Calculated properties

| compound | symmetry | case | method | remark | result |
|---|---|---|---|---|---|
| CuPN2 | I-42d | - | HSE06 | - | calculated E_g (direct) 3.72 eV; ρ_calc 5.30 g/cm³; E_hull (compound itself excluded from the hull) -13 meV atom⁻¹ |
| K2ZnO2 | Ibam | gap: HSE06, wavelength: 589, thickness: 500 | r2SCAN with independent particles and HSE06's gap, where absorption reaches 1 per μm | - | absorption onset (α = 1 μm⁻¹) 3.79 eV |
| Ge: germanium with 2 C and 1 P added, and 4 Ge removed, in charge state +1, structure 8bb10d | - | - | Our DFT code (PBEsol) | - | E − E_start 0.04 eV |
| CaUSi | P4/nmm | - | r2SCAN | - | formation energy per atom -0.31 eV/atom |
| Mg3Ti2O5 | R-3m | - | r2SCAN | - | bulk elastic modulus 201 GPa |
| ZnTe, doped with 10^17.5 cm⁻³ As, grown at 700 °C with anion share 0 | - | - | VASP (PBEsol) | - | log₁₀ of the hole density in cm⁻³ 17.49; log₁₀ of the concentration of compensating charges in cm⁻³ 12.55; dopant supersaturation -1.03 eV |
| MgCu4In | F-43m | - | r2SCAN | - | ρ_calc 7.68 g/cm³; E_hull (compound itself excluded from the hull) -26 meV atom⁻¹; E_coh 3.41 eV/atom; N(E_F) 0.42 per eV per atom |
| K3Bi4Te8 | P-3m1 | compare: mixture | RPBE against the same mixture | - | RPBE reaction energy for formation from the competing phases 50 meV atom⁻¹ |
| Si: silicon with 1 B and 1 P added, and 4 Si removed, structure 37e221 | - | - | Our DFT code (PBEsol) | - | E − E_start -0.30 eV |
| C-doped GaAs–25% GaP (doping level 10^19.25 cm⁻³) after growth at 725 °C and anion share 0.7 | - | - | VASP (PBEsol with hybrid band edges) | - | log₁₀ of the hole density in cm⁻³ 17.81; acceptor ionization energy 0.0252 eV; log₁₀ of the concentration of compensating charges in cm⁻³ 18.76; dopant supersaturation 1.62 eV |
| CsNaPd4P4 | Amm2 | (100) surface | r2SCAN | - | work function φ 0.64 eV |
| zinc-doped GaAs with a dopant concentration of 10^19.5 cm⁻³, annealed at 400 °C after growth at 500 °C, an anion share of 0.2 and a hydrogen partial pressure of 10^−1 bar | - | - | Our DFT code (r2SCAN) | - | log₁₀ of the hole density in cm⁻³ 19.50; dopant supersaturation -0.0391 eV |
| NiV3S6 | P-1 | - | r2SCAN | - | formation energy per atom -1.01 eV/atom |
| Pb2Sn(PO4)2 | C2/c | - | vdW-DF3-opt2 | - | atomic volume 13.8 A^3/atom |
| ZnInIO6 | P42nm | - | HSE06+D3 | - | formation energy per atom -0.96 eV/atom |
| Rh6Ge4Bi | P-6m2 | (10-10)-oriented surface | learned potential, on a structure that it relaxed and DFT didn't | - | O adsorption energy from a machine-learned potential (structure relaxed with the same potential) 1.02 eV; E_ads(N) − E_ads(O) (MLIP relaxation and energies) 0.12 eV |
| calcite-type ScBO3 | R-3c | - | DD-r2SCANH | - | DD-r²SCANH E_g(min. direct) − E_g(fundamental) 0.00 eV |
| YPb3 | Pm-3m | - | PBE | - | ρ_calc 10.04 g/cm³; E_hull (compound itself excluded from the hull) 4 meV atom⁻¹; E_coh 3.55 eV/atom; N(E_F) 0.70 per eV per atom |
| Pr2Co2B2Br | I4/mmm | - | r2SCAN | - | ρ_calc 6.93 g/cm³; E_hull (compound itself excluded from the hull) 23 meV atom⁻¹; N(E_F) 0.48 per eV per atom |
| ZrMoRu2As2 | Pmn21 | - | PBEsol | the magnetic order is undecided | magnetic moment 0.07 μB per atom |
| Ra3ZrO5 | P4/mmm | - | r2SCAN | - | atomic volume 19.3 A^3/atom |
| K4Mo3O10(OH)2 | P1 | - | r2SCAN | - | calculated E_g (direct) 4.41 eV |
| Hf2Bi | C2/m | (001)-oriented surface | r2SCAN+rVV10 | - | work function φ 3.88 eV |
| Cu4Zn2Sc2S7 | R3m | - | PBEsol | - | formation energy per atom -0.94 eV/atom |